Computed values

DFT-r2SCAN run on monoclinic Ge1 O10 U1 V2 (space group C2/c) finished: net spin moment = 0.00 μB per atom
DFT-PBEsol run on orthorhombic Cr1 Nb1 P1 (space group Pnma) (remark: the magnetic order is undecided) finished: net spin moment = 0.41 μB per atom
DFT-HSE06 run on tetragonal Ge1 N2 Zn1 (space group I-42d) finished: net spin moment = 0.00 μB per atom
DFT-r2SCAN run on orthorhombic B3 O8 Si1 Y1 (space group P2_12_12_1) finished: net spin moment = 0.00 μB per atom
r²SCAN+rVV10 run on triclinic K2 Si1 Te4 (space group P-1) finished: net spin moment = 0.00 μB per atom
r²SCAN+rVV10 run on orthorhombic P4 Pd1 S5 (space group Pbca) finished: net spin moment = 0.00 μB per atom
DFT-r2SCAN run on orthorhombic Cl2 Ga1 Li1 Te1 (space group Pmn2_1) finished: net spin moment = 0.00 μB per atom
DFT-r2SCAN run on rhombohedral Al3 B8 Mo1 (space group R-3m) finished: net spin moment = 0.00 μB per atom
DFT-r2SCAN run on rhombohedral O6 Rh1 Sr3 Y1 (space group R-3c) finished: net spin moment = 0.00 μB per atom
rev-vdW-DF2 run on tetragonal Ga1 N1 Sr1 (space group P4/nmm) finished: net spin moment = 0.00 μB per atom
DFT-r2SCAN run on trigonal Cs1 Rh3 S6 (space group P-31m) (remark: the magnetic order is undecided) finished: net spin moment = 0.00 μB per atom
DFT-PBE run on hexagonal B1 Be3 Ca1 Rh6 (space group P-6m2) finished: net spin moment = 0.03 μB per atom
r²SCAN+rVV10 run on monoclinic Cl3 Hg4 (space group C2/m) finished: net spin moment = 0.00 μB per atom
r²SCAN+rVV10 run on orthorhombic H2 K1 P1 S4 (space group Fdd2) finished: net spin moment = 0.00 μB per atom
DFT-r2SCAN run on orthorhombic Cs1 Se3 Ta1 (space group Cmc2_1) finished: net spin moment = 0.00 μB per atom
DFT-r2SCAN run on monoclinic Ba2 Mg1 Mo1 N4 (space group P2_1) finished: net spin moment = 0.00 μB per atom
r²SCAN+rVV10 run on orthorhombic B2 Ir2 Pt1 Th1 (space group Cmmm) finished: net spin moment = 0.00 μB per atom
r²SCAN+rVV10 run on orthorhombic Cs1 Cu1 O1 (space group Imma) finished: net spin moment = 0.00 μB per atom
DFT-r2SCAN run on CuInSiO4 (space group I-4) finished: net spin moment = 0.00 μB per atom
DFT-r2SCAN run on rhombohedral Cs1 F6 Pa1 (space group R-3) finished: net spin moment = 0.00 μB per atom
r²SCAN+rVV10 run on TlBaI3 (space group Pnma) finished: net spin moment = 0.00 μB per atom
r²SCAN+rVV10 run on orthorhombic Al1 Cl1 Se1 (space group Pnma) finished: net spin moment = 0.00 μB per atom
DFT-r2SCAN run on tetragonal Ba1 Ge2 P2 (space group P4_2mc) finished: net spin moment = 0.00 μB per atom
DFT-r2SCAN run on rhombohedral Al1 Bi2 O6 Sc1 (space group R3) finished: net spin moment = 0.00 μB per atom
DFT-r2SCAN run on C14 HfAl2 (space group P63/mmc) finished: net spin moment = 0.00 μB per atom
DFT-r2SCAN run on tetragonal In1 Nb2 Sb3 (space group P-4m2) finished: net spin moment = 0.00 μB per atom
DFT-r2SCAN run on Cs2Na3(CN2)2(N3) (space group Fmm2) finished: net spin moment = 0.00 μB per atom
DFT-r2SCAN run on monoclinic Se1 Te1 Ti1 (space group P2_1/m) finished: net spin moment = 0.00 μB per atom
DFT-r2SCAN run on rhombohedral Ni2 O6 W1 Zn1 (space group R3) finished: net spin moment = 0.00 μB per atom
r²SCAN+rVV10 run on orthorhombic As2 Th1 (space group Pnma) finished: net spin moment = 0.00 μB per atom
DFT-r2SCAN run on hexagonal Ba1 Cu1 Li2 (space group P-6m2) finished: net spin moment = 0.03 μB per atom
r²SCAN+D4 run on orthorhombic Ag2 Ge1 Hg1 Se4 (space group Pmn2_1) finished: net spin moment = 0.00 μB per atom